Computed values

| Formula | System | Functional | Remark | IR band intensity per simulation cell (sum over both field directions parallel to the surface) [km/mol] |
|---|---|---|---|---|
| low-cristobalite SiO2(101) (single-silanol coverage: 4.9 nm⁻²) | band of the rock of CH3 bonded to Ga (the lower in wavenumber of 2 such; 2 modes per cell) at the reacting site after the step Hf-O-H* + GaMe3 → Hf-O-GaMe2* + CH4 (earlier: HfCl4 binds at O-H and loses Cl as HCl, then H2O replaces the grafted group's Cl with OH, releasing HCl (three times)), simulation cell of 1.6 nm² | DFT-PBEsol | not checked against measurements; the product may have lower forms; rough, from few k-points | 200 |